An O atom (neighbours Ga at 1.84 Å (which has 4 O), Zn at 1.88 Å (3 O), Ga at 1.98 Å (3 O); 3.1 Å from the defect) at an O vacancy (charge 0; the missing O was bonded to 1 Ga and 2 Zn; nearest metals Ga at 1.5 Å, Zn at 1.7 Å, Zn at 2.8 Å, In at 3.1 Å and Ga at 3.6 Å) in amorphous InGaZnO4 of low density (4.75 g/cm³) was studied in LAK ΔSCF on r2SCAN geometries (remark: not checked against measurements; a learned potential made the glass), where its ΔBE(O 1s) relative to the O mean in the defect-free film equals 0.64 eV.
An O atom (in a molecule with no bond to the surface; bonded to S; accepting an H bond from O; one of 2 alike) of intact adsorbed MeSO3H on am-SiO2 with a surface OH concentration of 4.1 per nm² (coverage = 0.69/nm2) was studied in r2SCAN ΔSCF on r2SCAN+rVV10 geometries (remark: not checked against measurements; one small patch, and a learned potential made the glass; the surface is metastable, as it has a lower form), where its ΔE_B(O 1s) vs. S-bound O in CH3SO3H(g) equals -0.57 eV, its initial-state part of the O 1s shift (relative to O bonded to S in gaseous MeSO3H) equals 0.37 eV and its final-state (screening) part of the O 1s shift (relative to O bonded to S in gaseous MeSO3H) equals -0.94 eV.